Calculated properties

At the PET-MAD-S 1.6 (machine-learned potential) level, orthorhombic Ba3Cu2IrRh3Sn6 (F222) (remark: doubtful: the cell and its end members may not have kept one structure) shows an energy of mixing ΔE_mix (reference states: BaRhIrSn2 and BaRhCuSn2, both in space group I-4m2) of -1.003 meV atom⁻¹.